- B4 C4 Ca1 Pb1 (space group I422), neutral interstitial Ca, 40-atom simulation cell, with respect to the elemental phases: GGA-PBE formation energy 1.76 eV